DFT results

Q: What does r2SCAN+rVV10 give for an O atom (in OS; bonded to S, and to Zr of the surface) of reacted SOCl2 (split into OS (on O and Zr), HCl (with H from the slab, on Zr) and Cl (on Zr)) on hydroxylated monoclinic ZrO₂(-111) surface (4.5 bridging OH/nm²) (adsorption density 0.75 nm⁻²) (remark: other products may be lower)?
A: The d(O–S) is 1.50 Å, the adsorbate–substrate bond distance d(O–Zr) is 2.25 Å and the z − z(top heavy atom of the adsorbate-free surface) is 0.8 Å.